Computed values

formula & space group & method & remark & result \\
\hline
rhombohedral Li3Co4O8 & R-3m & r2SCAN+U shifted to the HSE06 gap & - & index of refraction at 589 nm for light polarized perpendicular to the c-axis 2.64; refractive index along the c axis at 589 nm 2.27 \\
orthorhombic Ba3In4Sn4 & Immm & DFT-r2SCAN & elastically unstable & elastic modulus c44 -10.5 GPa; elastic modulus c55 10.3 GPa; elastic modulus c66 17.2 GPa \\